potassium platinum carbide (K<sub>2</sub>PtC<sub>2</sub>) (P-3m1, No. 164) was studied in HSE06@PBE, where its computed smallest direct gap equals 1.730 eV.
A (110) slab of cadmium zinc telluride (CdZnTe<sub>2</sub>) (I-42d, No. 122) (8.9 Å film) was studied in HSE06@PBE, where its computed smallest direct gap equals 2.372 eV.